Calculated properties

Within rSCAN, ordered MoOI0.5Cl3.5 (P1) is found to have a computed Eg (direct) of 0.746 eV.